Simulation summary

WBe2C2 [P63/mmc] was studied in r²SCAN, where its D_calc equals 9.29 g/cm^3, its E_hull (compound itself excluded from the hull) equals 28 meV per atom and its atomisation energy per atom equals 6.37 eV per atom.
TeS5 [C2] was studied in r2SCAN+rVV10, where its D_calc equals 3.08 g/cm^3 and its atomisation energy per atom equals 2.93 eV per atom.
W5CoC6 [P-62m] was studied in r²SCAN, where its formation energy per atom equals 0.1 eV per atom.
Within r2SCAN+U, MnAl2BO6 [P21] is found to have a D_calc of 4.11 g/cm^3 and an E_hull (compound itself excluded from the hull) of 50 meV per atom.
Within r2SCAN+rVV10, K2CoO2 [Ibam] is found to have a D_calc of 3.45 g/cm^3 and an atomisation energy per atom of 3.80 eV per atom.
Within r2SCAN+U, Sr2ZnWO6 [C2/m] (ISPIN = 1) is found to have a calculated smallest direct gap of 3.70 eV.
As measured, VO2 (C2/m) has a density of 4.05 g/cm³ (VO2(B)). As measured, VO2 (P21/c) has a cohesive energy of 5.96 eV per atom (heats of formation). Within GGA-PBE, VO2(B) is found to have a D_calc of 4.02 g/cm^3, an E_hull (compound itself excluded from the hull) of -21 meV per atom, an atomisation energy per atom of 6.25 eV per atom and a DOS at E_F of 0.43 per eV per atom.
Within r²SCAN, Tl2WCl6 [I4/mmm] is found to have a net magnetization of 0.0 μB/atom.